Task: estimate the HSE06+SOC result for V3AgO8 (P2_1/m).
Answer: thermopower of the undoped material at 900 K assuming DOS-proportional scattering -1152 uV/K

Q: What does HSE06+SOC give for Ag4SrSb2 (R-3m)?
A: The thermopower of the undoped material at 300 K assuming DOS-proportional scattering is -4 uV/K.

Task: estimate the r²SCAN+SOC result for Mg5SrSb4 (P-3m1) (remark: The undoped crystal's own electrons and holes change the coefficient by 10 μV/K or more up to 10¹⁸ per cm³ at 600 K and up to 10¹⁹ at 900 K, and the second set's often at heavier doping and lower temperature too. Those values hang on the gap, and on giving electrons and holes the same relaxation time. r2SCAN usually makes a gap too narrow. HSE06 gives these bands a gap of 0.71 eV).
Answer: thermopower of the undoped material at 300 K assuming DOS-proportional scattering 803 uV/K

Q: What does HSE06+SOC give for BaYCuTeSe2 (Cmcm)?
A: The thermopower of the undoped material at 600 K assuming DOS-proportional scattering is 27 uV/K.

Q: What does HSE06+SOC give for Si2BAs (I-42d)?
A: The thermopower of the undoped material at 300 K assuming DOS-proportional scattering is 56 uV/K.

Q: What does HSE06 give for antiperovskite TlSm3C?
A: The thermopower of the undoped material at 300 K assuming DOS-proportional scattering is 9 uV/K, the thermopower of the undoped material at 600 K assuming DOS-proportional scattering is -7 uV/K and the thermopower of the undoped material at 900 K assuming DOS-proportional scattering is -26 uV/K.

Task: estimate the HSE06+SOC result for As2Te2Se (R-3m).
Answer: thermopower of the undoped material at 300 K assuming DOS-proportional scattering -995 uV/K

Task: estimate the r²SCAN+SOC result for In2MoO6 (P42/mnm) (remark: The undoped crystal's own electrons and holes change the coefficient by 10 μV/K or more up to 10¹⁸ per cm³ at 900 K, and the second set's often at heavier doping and lower temperature too. Those values hang on the gap, and on giving electrons and holes the same relaxation time. r2SCAN usually makes a gap too narrow. HSE06 gives these bands a gap of 2.32 eV).
Answer: thermopower of the undoped material at 600 K assuming DOS-proportional scattering -1046 uV/K

Task: estimate the HSE06+SOC result for GaBiSr2O6 (I4/m).
Answer: thermopower of the undoped material at 900 K assuming DOS-proportional scattering -966 uV/K

Q: What does r²SCAN+SOC give for SiAsS3 (C2/m)?
A: The thermopower of the undoped material at 900 K assuming DOS-proportional scattering is 72 uV/K.

Task: estimate the HSE06+SOC result for Zn3YN3 (P6_3/mmc).
Answer: thermopower of the undoped material at 900 K assuming DOS-proportional scattering -1025 uV/K

Task: estimate the HSE06+SOC result for Sr3TeS2 (P-3m1).
Answer: thermopower of the undoped material at 900 K assuming DOS-proportional scattering -389 uV/K